Simulation summary

Crystal	System	Functional	Remark	Result
hydroxylated α-Al₂O₃(0001) slab carrying 15.3 bridging OH groups per square nanometer of surface	Al atom (in C4H10AlO; bonded to O and C, and to 2 O of the surface) of the adsorbed product of the step O-AlEt2* + H2O2 → O-AlEt(OEt)* + H2O (earlier: AlEt3 monomer binds at O-H and loses Et as C2H6), coverage = 0.73/nm2	r2SCAN ΔSCF on r2SCAN+rVV10 geometries	its lab check passed, but had no case like this; the product may have lower forms	core-level Al 2p3/2 binding-energy shift (relative to the substrate's own line) -0.12 eV; initial-state part of the Al 2p3/2 shift (relative to the substrate's own line) -0.38 eV; final-state (screening) part of the Al 2p3/2 shift (relative to the substrate's own line) 0.26 eV
amorphous SiO₂ with 4.1 F atoms/nm²	Al atom (bonded to 3 Cl, and to O of the surface) of intact adsorbed AlCl3, coverage = 0.69/nm2	HSE06 ΔSCF on r2SCAN+rVV10 geometries	not checked against measurements; one small patch, and a learned potential made the glass; the surface is metastable, as it has a lower form	core-level Al 2p3/2 binding-energy shift (relative to Al bonded to 3 Cl in gaseous AlCl3) -1.65 eV
AlN(10-10) with 1 ML of NH₂ on Al and 1 ML of H on N (1 ML = one per top-layer atom of that element)	Al atom (in CH6AlN2; bonded to N and C, and to 2 N of the surface) of the adsorbed product of the step N-AlMe2* + N2H4 → N-AlMe(NHNH2)* + CH4 (earlier: AlMe3 monomer binds at N-H and loses Me as CH4), coverage = 1.08/nm2	HSE06 ΔSCF on r2SCAN+rVV10 geometries	its lab check passed, but had no case like this; the product may have lower forms	core-level Al 2p3/2 binding-energy shift (relative to the substrate's own line) -0.13 eV
bare InP (110) substrate	Al atom (in C2H6Al; bonded to 2 C, and to 2 P of the surface) of the adsorbed product of the step AlMe3 → AlMe2* + Me*, coverage = 0.68/nm2	r2SCAN ΔSCF on r2SCAN+rVV10 geometries	not checked against measurements; the product may have lower forms	core-level Al 2p3/2 binding-energy shift (relative to Al bonded to 3 C in gaseous AlMe3) -1.36 eV; initial-state part of the Al 2p3/2 shift (relative to Al bonded to 3 C in gaseous AlMe3) 1.12 eV; final-state (screening) part of the Al 2p3/2 shift (relative to Al bonded to 3 C in gaseous AlMe3) -2.48 eV
clean Pt(111) surface	Al atom (in CH3Al; bonded to C, and to 3 Pt of the surface) of reacted AlMe3 (split into CH3Al (on Pt) and 2 × CH3 (on Pt)), coverage = 0.94/nm2	r2SCAN ΔSCF on r2SCAN+rVV10 geometries	not checked against measurements; other products may be lower	core-level Al 2p3/2 binding-energy shift (relative to Al bonded to 3 C in gaseous AlMe3, after adding the adsorbate-free surface's work function) -1.18 eV; initial-state part of the Al 2p3/2 shift (relative to Al bonded to 3 C in gaseous AlMe3, after adding the adsorbate-free surface's work function) 2.05 eV; final-state (screening) part of the Al 2p3/2 shift (relative to Al bonded to 3 C in gaseous AlMe3, after adding the adsorbate-free surface's work function) -3.23 eV
structurally distorted (100)-oriented cubic TaN with a bare surface	Al atom (bonded to 3 C, and to N of the surface) of intact adsorbed AlEt3, coverage = 0.65/nm2	r2SCAN ΔSCF on r2SCAN+rVV10 geometries	not checked against measurements; the thin slab distorts; the surface is metastable, as it has a lower form; the slab is probably too thin, so it may be 0.4 eV off	core-level Al 2p3/2 binding-energy shift (relative to Al bonded to 3 C in gaseous AlEt3, after adding the adsorbate-free surface's work function) -2.12 eV; initial-state part of the Al 2p3/2 shift (relative to Al bonded to 3 C in gaseous AlEt3, after adding the adsorbate-free surface's work function) 0.12 eV; final-state (screening) part of the Al 2p3/2 shift (relative to Al bonded to 3 C in gaseous AlEt3, after adding the adsorbate-free surface's work function) -2.24 eV
clean (-111) face of ZrO₂ in the monoclinic phase	Al atom (bonded to 3 C, and to O of the surface) of intact adsorbed AlEt3, coverage = 0.75/nm2	HSE06 ΔSCF on r2SCAN+rVV10 geometries	not checked against measurements	core-level Al 2p3/2 binding-energy shift (relative to Al bonded to 3 C in gaseous AlEt3) -1.76 eV
wurtzite ZnO(10-10) bearing 11.9 F per nm² after fluorination	Al atom (in AlCl2; bonded to 2 Cl, and to F and O of the surface) of reacted AlCl3 (split into AlCl2 (on F and O) and Cl (on Zn)), coverage = 0.75/nm2	r2SCAN ΔSCF on r2SCAN+rVV10 geometries	not checked against measurements; the surface is metastable, as it has a lower form; other products may be lower	core-level Al 2p3/2 binding-energy shift (relative to Al bonded to 3 Cl in gaseous AlCl3) -1.38 eV; initial-state part of the Al 2p3/2 shift (relative to Al bonded to 3 Cl in gaseous AlCl3) -0.30 eV; final-state (screening) part of the Al 2p3/2 shift (relative to Al bonded to 3 Cl in gaseous AlCl3) -1.08 eV
(111)-oriented TiN with one NH on every N site of the next growth layer	Al atom (bonded to 2 C and Cl, and to N of the surface) of intact adsorbed AlMe2Cl, coverage = 1.08/nm2	PBEsol ΔSCF on r2SCAN+rVV10 geometries	not checked against measurements; an idealized termination; a bond of the surface opens	core-level Al 2p3/2 binding-energy shift (relative to Al bonded to 2 C and Cl in gaseous AlMe2Cl, after adding the adsorbate-free surface's work function) -4.93 eV
bare RuAl (110) substrate	surface Al atom (bonded to 6 Ru and 3 Al, and to Co of the adsorbate; level with the adsorbate-free surface's top heavy atom; one of 2 alike) beside intact adsorbed CoCp2, coverage = 1.00/nm2	RPBE ΔSCF on r2SCAN+rVV10 geometries	its lab check passed, but had no case like this; partly dissociated, with a bond stretched by over 18%; may be in another magnetic state; at best metastable, as a reacted form is lower	core-level Al 2p3/2 binding-energy shift (relative to the substrate's own line) 0.04 eV
H–Ge(100)(2×1) with one Ge–H bond per dimer atom	Al atom (in C4H10AlO; bonded to O and C, and to Ge of the surface) of the adsorbed product of the step Ge-H* + AlMe2(OiPr) → Ge-AlMe(OiPr)* + CH4, coverage = 0.78/nm2	HSE06 ΔSCF on r2SCAN+rVV10 geometries	not checked against measurements; the product may have lower forms	core-level Al 2p3/2 binding-energy shift (relative to Al bonded to O and 2 C in gaseous AlMe2(OiPr)) -1.30 eV